{"compound": "GdCuSnTe₃ (gadolinium copper tin telluride)", "space_group": "#63", "method": "r²SCAN+rVV10", "average partial charge on gadolinium by Bader partitioning [e]": 1.69, "average partial charge on copper by Bader partitioning [e]": 0.12, "average partial charge on tin by Bader partitioning [e]": 0.83, "average partial charge on tellurium by Bader partitioning [e]": -0.88}
{"compound": "V₄Mo₃Pd intermetallic", "space_group": "#123", "method": "DFT (r2SCAN)", "absorption cross section per unit volume of a small sphere in water from 400 to 700 nm [μm²/μm³]": 9.7, "absorption cross section per unit volume of a small sphere in water from 700 to 1350 nm [μm²/μm³]": 2.5}